formula, space group, system, functional, remark, result
CsCl-type CaPd, Pm3̄m, -, DFT-PBE, -, electronic density of states near the Fermi level (within about 0.2 eV) 0.390 states/eV per atom; polycrystalline shear modulus in the Voigt-Reuss-Hill approximation 20.77 GPa; E_Hill 55.38 GPa; elastic constant C11 74.72 GPa; elastic constant C12 45.47 GPa; elastic constant C44 26.28 GPa
Ag₂SnBr₆, Fm3̄m, -, DFT-PBE, doubtful, hole effective mass (harmonic mean over directions) 1.211 m₀
ordered Hf₀.₅Ti₀.₅S₂, P3̄m1, -, PET-OMat-S+D3(BJ) (machine-learned potential), -, polycrystalline shear modulus in the Voigt-Reuss-Hill approximation 29.32 GPa; E_Hill 71.39 GPa; elastic constant C11 130.6 GPa; elastic constant C12 28.99 GPa; elastic constant C13 11.52 GPa; elastic constant C33 53.92 GPa
InGa₂AlO₆, Cm, "+1.6% (001) biaxial strain, out-of-plane dimension fixed", DFT-PBE, doubtful, hole effective mass (harmonic mean over directions) 1.891 m₀